First-principles data

Q: What does HSE06 give for zirconium vanadium oxide (ZrV₃O₉) (No. 15)?
A: The calculated band gap Eg is 1.15 eV.